DFT results

Formula & System & Functional & Remark & Result \\
\hline
thermal atomic layer deposition of CoAl from Co(CH2CHCH2)(CO)3, followed by AlI3 and then H2, on the mixed Al/Co-terminated CoAl(110) surface & doses: 10 Pa for 2 s then 100 Pa for 10 s then 100 Pa for 10 s, with 5 s purges & a mean-field microkinetic model on rev-vdW-DF2 (worse than guessing on published processes) & this model missed its lab check; growth from the precursor alone may be false; the model has no sink for the precursor's carbon, so any that stays limits growth; by-products leave only because the model's crowding weakens their binding; unlimited, CVD-like growth from an endless supply of gas, with solid C favoured & net Al deposition per ALD cycle at 400 °C 4.8 atoms/nm²; net Co deposition per ALD cycle at 400 °C 4.8 atoms/nm² \\
thermal ALD of TiAl on Al-terminated γ-TiAl(110) from Ti(C6H6)2, then Al(CH3)3, then H2 & doses: 10 Pa for 2 s then 100 Pa for 10 s then 100 Pa for 10 s, with 5 s purges & a mean-field microkinetic model on RPBE//rev-vdW-DF2 (worse than guessing on published processes) & this model missed its lab check; the model has no sink for the precursor's carbon, so any that stays limits growth; saturation is unsure, as dense layers rebuild the surface; the cycles deposit an excess of the co-reactant's metal, with solid C favoured; the co-reactant alone keeps depositing its own metal & net Al deposition per ALD cycle at 400 °C 2.4 atoms/nm²; net Ti deposition per ALD cycle at 400 °C 0.00 atoms/nm² \\
thermal ALD of RhAl on Al/Rh-terminated RhAl(110) from Rh(acac)3, then AlI3, then H2 & doses: 10 Pa for 2 s then 100 Pa for 10 s then 100 Pa for 10 s, with 5 s purges, acac: acetylacetonate & a mean-field microkinetic model on rev-vdW-DF2 (worse than guessing on published processes) & this model missed its lab check; the model has no sink for the precursor's carbon, so any that stays limits growth; no growth of RhAl, with solid Al2O3 favoured; that may be false, as this functional puts deposition too far uphill & net Al deposition per ALD cycle at 100 °C 0.00 atoms/nm²; net Rh deposition per ALD cycle at 100 °C 0.00 atoms/nm²; net Al deposition per ALD cycle at 200 °C 0.00 atoms/nm²; net Rh deposition per ALD cycle at 200 °C 0.00 atoms/nm²; net Al deposition per ALD cycle at 300 °C 0.00 atoms/nm²; net Rh deposition per ALD cycle at 300 °C 0.00 atoms/nm² \\
thermal ALD of Al3Ti on Al-terminated Al3Ti(110) from TiBr4, then Al(CH3)3 & doses: 10 Pa for 2 s then 100 Pa for 10 s, with 5 s purges & a mean-field microkinetic model on optB88-vdW//rev-vdW-DF2 (worse than guessing on published processes) & this model missed its lab check; saturation is unsure, as dense layers rebuild the surface; no growth of Al3Ti, with solid C favoured; that may be false, as this functional puts deposition too far uphill; not yet steady & net Al deposition per ALD cycle at 300 °C 0.00 atoms/nm²; net Ti deposition per ALD cycle at 300 °C 0.00 atoms/nm² \\
thermal ALD of RuAl on Al-terminated RuAl(100) using Ru(CO)5, Al(CH3)3 and H2 in sequence & doses: 10 Pa for 2 s then 100 Pa for 10 s then 100 Pa for 10 s, with 5 s purges & a mean-field microkinetic model on r²SCAN+rVV10//rev-vdW-DF2 (worse than guessing on published processes) & this model missed its lab check; growth from the precursor alone may be false; the model has no sink for the precursor's carbon, so any that stays limits growth; no growth of RuAl, with solid C favoured; that may be false, as this functional puts deposition too far uphill & net Al deposition per ALD cycle at 100 °C 0.00 atoms/nm²; net Ru deposition per ALD cycle at 100 °C 0.00 atoms/nm²; net Al deposition per ALD cycle at 200 °C 0.00 atoms/nm²; net Ru deposition per ALD cycle at 200 °C 0.00 atoms/nm² \\
thermal ALD of IrAl on Al/Ir-terminated IrAl(110) from Ir(CH2CHCH2)(CO)3, then Al(CH3CH(CH2)CH3)3 & doses: 10 Pa for 2 s then 100 Pa for 10 s, with 5 s purges & a mean-field microkinetic model on optB88-vdW//rev-vdW-DF2 (worse than guessing on published processes) & this model missed its lab check; growth from the precursor alone may be false; the model has no sink for the precursor's carbon, so any that stays limits growth; no growth of IrAl, with solid C favoured; that may be false, as this functional puts deposition too far uphill & net Al deposition per ALD cycle at 200 °C 0.00 atoms/nm²; net Ir deposition per ALD cycle at 200 °C 0.00 atoms/nm²; net Al deposition per ALD cycle at 400 °C 0.00 atoms/nm²; net Ir deposition per ALD cycle at 400 °C 0.00 atoms/nm² \\
thermal ALD NiAl film deposited by pulsing Ni(Me-amd)2 first, AlI3 second and H2 third onto NiAl(110) terminated by both Al and Ni & doses: 10 Pa for 2 s then 100 Pa for 10 s then 100 Pa for 10 s, with 5 s purges, Me-amd: N,N'-dimethylacetamidinate & a mean-field microkinetic model on RPBE//rev-vdW-DF2 (worse than guessing on published processes) & this model missed its lab check; growth from the precursor alone may be false; the precursor already loosens a ligand as it lands; the model has no sink for the precursor's carbon, so any that stays limits growth; self-limited growth, off the film's composition, with solid C favoured; not yet steady & net Al deposition per ALD cycle at 100 °C 0.00 atoms/nm²; net Ni deposition per ALD cycle at 100 °C 0.42 atoms/nm² \\
Al3Sc thermal ALD on Al/Sc-terminated Al3Sc(111) using sequential pulses of Sc(acac)3, Al(CH3)3 and H2 & doses: 10 Pa for 2 s then 100 Pa for 10 s then 100 Pa for 10 s, with 5 s purges, acac: acetylacetonate & a mean-field microkinetic model on RPBE//rev-vdW-DF2 (worse than guessing on published processes) & this model missed its lab check; the model has no sink for the precursor's carbon, so any that stays limits growth; saturation is unsure, as dense layers rebuild the surface; no growth of Al3Sc, with solid C favoured; that may be false, as this functional puts deposition too far uphill & net Al deposition per ALD cycle at 200 °C 0.00 atoms/nm²; net Sc deposition per ALD cycle at 200 °C 0.00 atoms/nm² \\
thermal ALD of Al3Ta on Al-terminated Al3Ta(110) from Ta((CH3)3CN)(N(CH3)2)3, then Al(CH3)3, then H2 & doses: 10 Pa for 2 s then 100 Pa for 10 s then 100 Pa for 10 s, with 5 s purges & a mean-field microkinetic model on optB88-vdW//rev-vdW-DF2 (worse than guessing on published processes) & this model missed its lab check; growth from the precursor alone may be false; the model has no sink for the precursor's carbon, so any that stays limits growth; no growth of Al3Ta, with solid AlN favoured; that may be false, as this functional puts deposition too far uphill & net Al deposition per ALD cycle at 200 °C 0.00 atoms/nm²; net Ta deposition per ALD cycle at 200 °C 0.00 atoms/nm² \\
thermal ALD of CuAl2 on Al-terminated θ-CuAl2(001) from Cu(hfac)2, then Al(CH3)2Cl, then H2 & doses: 10 Pa for 2 s then 100 Pa for 10 s then 100 Pa for 10 s, with 5 s purges, hfac: hexafluoroacetylacetonate & a mean-field microkinetic model on optB88-vdW//rev-vdW-DF2 (worse than guessing on published processes) & this model missed its lab check; the precursor already loosens a ligand as it lands; the model has no sink for the precursor's carbon, so any that stays limits growth; saturation is unsure, as dense layers rebuild the surface; no growth of CuAl2, with solid Al2O3 favoured; that may be false, as this functional puts deposition too far uphill & net Al deposition per ALD cycle at 100 °C 0.00 atoms/nm²; net Cu deposition per ALD cycle at 100 °C 0.00 atoms/nm² \\